Calculated properties

According to HISS, interstitial H near the interface of Si3N4 on the polar faces of GaN (4.9 Å into the GaN from interface 2, the N face, (000-1), of GaN against Si3N4, bonded to 1 N at charge +1, bonded to 3 Ga at charge -1, Fermi level at the VBM of GaN, against H2 molecules) (remark: one site in one model; not checked against measurements) has an E_f (q = +1) of -1.92 eV, an E_f (q = 0) of 3.13 eV and an E_f (q = -1) of 5.54 eV.
At the r2SCAN level, a Zn atom (bonded to 4 O; 3.34 Å from the defect) at an O vacancy holding one H (charge -1; as H on metal; the missing O was bonded to 2 Ga and 2 Zn; nearest metals Ga at 1.7 Å, Zn at 2.1 Å, Ga at 2.3 Å, Zn at 2.4 Å and Zn at 2.8 Å) in amorphous Ga-Zn-O with Ga:Zn = 1:1 (remark: such values missed their lab check; a learned potential made the glass; it may ionize in a larger cell; metals trap two of the electrons) shows a C_Q(⁶⁷Zn) of -16.7 MHz and a η (EFG) of 0.63.
At the G0W0@ωB97X-D3(BJ)//ωB97X-D3(BJ) level, gaseous Hf(NEtMe)2 (name: bis(ethylmethylamido)hafnium) (remark: not checked against measurements) shows a BE of occupied level 13 (levels counted from the highest, degeneracies grouped) of 15.9 eV, a BE of occupied level 14 (levels counted from the highest, degeneracies grouped) of 16.2 eV, a BE of occupied level 15 (levels counted from the highest, degeneracies grouped) of 19.2 eV, a BE of occupied level 16 (levels counted from the highest, degeneracies grouped) of 21.6 eV, a BE of occupied level 17 (levels counted from the highest, degeneracies grouped) of 23.8 eV and a BE of occupied level 18 (levels counted from the highest, degeneracies grouped) of 27.0 eV.
According to RPBE, an O vacancy near the interface of SiO2 on the polar faces of 4H-SiC (5.6 Å into the amorphous SiO2 from interface 2, the C face, (000-1), of 4H-SiC against SiO2, total charge 0, reaction: Si-Si + H2O → Si-OH + H-Si) (remark: one path at one site in one model; an end point may not be fully relaxed; not checked against measurements) has a forward reaction barrier of 2.25 eV, an E_TS − E_FS of 3.04 eV and a reaction energy of -0.79 eV.